Computed values

TaAsO₅, (100)-oriented film, film thickness ~10 Å, plane indexed on the ordered lattice, S replacing the outermost O atoms by sX-LDA => theoretical electronic band gap 1.9 eV